First-principles data

Compound & Space group & Functional & Result \\
\hline
Tl3(B12H12)Cl & R-3m & r2SCAN shifted to the HSE06 gap + SOC & refractive index extrapolated to infinite wavelength 2.03; electronic contribution to the dielectric constant 4.14; index of refraction at 589 nm 2.09; long-wavelength birefringence 0.012; 589 nm birefringence 0.014; Abbe value 24 \\
C$_{2}$H$_{4}$BrN$_{3}$ & P2$_{1}$/c & r2SCAN+rVV10 shifted to the HSE06 gap & refractive index extrapolated to infinite wavelength 1.71; electronic contribution to the dielectric constant 2.92; index of refraction at 589 nm 1.74; long-wavelength birefringence 0.206; 589 nm birefringence 0.220; Abbe value 39 \\
Y3Mg2Pt3 & P63/mcm & r2SCAN & wavelength at the reflectance minimum 440 nm; R at the reflectance dip 36 % \\
YMg$_{2}$SnN & P4/mmm & r2SCAN & CIELAB lightness L* 73; colour parameter a* -1; CIELAB b* (+ yellow, − blue) -2; CIELAB chroma 2 \\
Zr2NiAl2 & C2/c & r2SCAN & abs. cross section per particle volume (small sphere in water, 400–700 nm) 16 μm²/μm³; abs. cross section per particle volume (small sphere in water, 700–1350 nm) 5.9 μm²/μm³ \\
Y$_{2}$Au$_{4}$Zn$_{3}$Al & P$\bar{4}$m2 & r2SCAN & formation enthalpy -0.60 eV per atom \\
VPt$_{6}$Al & P4/mmm & r2SCAN + SOC & orbital contribution to the V magnetic moment with spins oriented along the c axis 0.048 μ_B; vanadium orbital moment m$_{orb}$ for S ∥ a 0.037 μ_B \\
AcCuOS & P4/nmm & r2SCAN & ΔE(VB1–VB2) 0.00 eV \\
C$_{24}$H$_{22}$Cl$_{2}$CoN$_{6}$O$_{2}$ & P$\bar{1}$ & r2SCAN+rVV10 & electron effective mass m* along a direction tilted 13° from the reciprocal axis b* 16 m_0 \\
ordered Hf$_{0.5}$Ti$_{0.5}$CoSb & #6 & r2SCAN & CBM effective mass 1.70 m_0 \\
Ca2Se6Tl3U & C2/m, no. 12 & r2SCAN+rVV10 & average Bader volume of Tl 30.7 Å^3; average Bader volume of Ca 14.0 Å^3; average Bader volume of U 19.7 Å^3; average Bader volume of Se 34.4 Å^3 \\
Mg$_{2}$ZnAl$_{3}$ & R$\bar{3}$m & r2SCAN & plasma energy 8.44 eV; Fermi-surface rms average of v$_{F}$ 10.6 ×10⁵ m/s; ρ$_{0}$ × λ 7.79 ×10⁻¹⁶ Ω m²; minimum unscreened plasma frequency 7.57 eV; maximum plasma energy ħω_p 8.84 eV; ρ × λ (best axis) 7.25 ×10⁻¹⁶ Ω m² \\
Sr$_{2}$CaAu & Cmcm & r2SCAN & Re ε$_{r}$ at 633 nm wavelength -8.9; imaginary part of the dielectric function at 633 nm 8.0 \\
NaSbO$_{2}$F$_{2}$ & P2$_{1}$/c & HSE06 & calculated E$_{g}$ (direct) 4.56 eV; calculated E$_{g}$^SOC 4.54 eV; calculated lowest direct energy gap with spin–orbit effects 4.56 eV \\
C8H6CuN8 & C2/c & r2SCAN+rVV10 & hydrogen 1s occupation number per atom 0.4; centre of gravity of the occupied H 1s states with respect to the top of the valence band -7.14 eV \\
LaCoRhGa$_{2}$ & P2$_{1}$/m & r2SCAN & elastic stiffness constant C$_{44}$ 42.4 GPa; elastic stiffness constant C$_{55}$ 42.0 GPa; elastic stiffness constant C$_{66}$ 44.1 GPa; elastic stiffness constant C$_{15}$ -8.7 GPa; elastic stiffness constant C$_{25}$ 8.0 GPa; elastic stiffness constant C$_{35}$ -8.5 GPa \\